Calculated properties

r2SCAN meta-GGA run on NiRh4Ge2 in Pnma finished: formation energy = -0.33 eV per atom
HSE06+D3 run on InGa3Sb4 in P-43m finished: formation energy = -0.15 eV per atom
DFT-LDA run on Pd16B3 in C2/c finished: formation energy = -0.21 eV per atom
r2SCAN meta-GGA run on CsCl-type GdAl finished: formation energy = -0.40 eV per atom
r2SCAN meta-GGA run on Na2HgSnS4 in I-4 finished: formation energy = -0.80 eV per atom
r²SCAN+rVV10 run on Mg2Ag5Zn5 in C2/m finished: formation energy = -0.08 eV per atom
r2SCAN meta-GGA run on Cu2SnSe2S in Cc finished: formation energy = -0.37 eV per atom
r2SCAN meta-GGA run on Cd3V2O8 in P21 finished: formation energy = -2.01 eV per atom